Calculated properties

Crystal, Space group, Case, Method, Result, measured
FePtB, Cmcm, -, r2SCAN, volumetric mass density 13.31 g/cm^3; E_hull (compound itself excluded from the hull) 85 meV atom⁻¹; atomisation energy per atom 5.70 eV/atom; DOS at E_F 0.47 per eV per atom, -
beta-SnS, Cmcm, -, optB86b-vdW, volumetric mass density 5.22 g/cm^3; E_hull (compound itself excluded from the hull) 11 meV atom⁻¹, SnS (Pnma): density 5.08 g/cm³ (288 to 298 K)
indium(III) arsenate, Pnma, non-spin-polarized, r2SCAN+rVV10, volumetric mass density 5.33 g/cm^3; atomisation energy per atom 4.49 eV/atom, -
ordered Zr0.5Ti1.5C, P-3m1, -, r2SCAN, volumetric mass density 4.99 g/cm^3; E_hull (compound itself excluded from the hull) 78 meV atom⁻¹; atomisation energy per atom 6.50 eV/atom; DOS at E_F 0.55 per eV per atom, -
Ni2Rh2As5, P-6m2, -, r2SCAN, volumetric mass density 7.89 g/cm^3; E_hull (compound itself excluded from the hull) 137 meV atom⁻¹; atomisation energy per atom 4.17 eV/atom; DOS at E_F 0.45 per eV per atom, -
thallium(III) phosphate, Cmcm, -, r2SCAN+rVV10, volumetric mass density 6.44 g/cm^3; E_hull (compound itself excluded from the hull) -32 meV atom⁻¹; atomisation energy per atom 4.67 eV/atom, -
CuAl31As31At, R3m, -, r2SCANh, volumetric mass density 3.88 g/cm^3; E_hull (compound itself excluded from the hull) 29 meV atom⁻¹, -
Sc3Sb2Te, Immm, -, r2SCAN+rVV10, volumetric mass density 5.57 g/cm^3; E_hull (compound itself excluded from the hull) 14 meV atom⁻¹; atomisation energy per atom 4.68 eV/atom; DOS at E_F 0.37 per eV per atom, -
KAlSi, P4/nmm, -, r2SCAN+rVV10, volumetric mass density 2.13 g/cm^3; atomisation energy per atom 3.32 eV/atom; DOS at E_F 0.145 per eV per atom, -
pyrochlore-type tungstic oxide, -, -, r2SCAN, volumetric mass density 5.73 g/cm^3; E_hull (compound itself excluded from the hull) 50 meV atom⁻¹; atomisation energy per atom 6.39 eV/atom, "WO3 (P21/c): density 7.16 g/cm³ (specific gravity), cohesive energy 2439.8 kJ/mol (atomisation enthalpy at 298 K)"
Y2MoO5, C2/m, -, r2SCAN, volumetric mass density 5.55 g/cm^3; E_hull (compound itself excluded from the hull) 23 meV atom⁻¹; atomisation energy per atom 6.74 eV/atom, -
Cs4Cu3AuSi4S12, C2, -, r2SCAN+rVV10, volumetric mass density 3.61 g/cm^3; E_hull (compound itself excluded from the hull) 47 meV atom⁻¹; atomisation energy per atom 4.07 eV/atom, -